Simulation summary

the uncharged aqueous species [Ge(C<sub>3</sub>H<sub>2</sub>O<sub>4</sub>)<sub>2</sub>(H<sub>2</sub>O)<sub>2</sub>] (octahedral, singlet, ligand bound by 4 carboxyl O; ligand, in any protonation state: malonate) was studied in ωB97M-V/SMD//B3LYP-D4 with no outer waters, where its lowest Wiberg bond order from Ge to the ligand's carboxyl O equals 0.56, its highest Wiberg bond order from Ge to the ligand's carboxyl O equals 0.58 and its Wiberg bond order from Ge to water equals 0.41.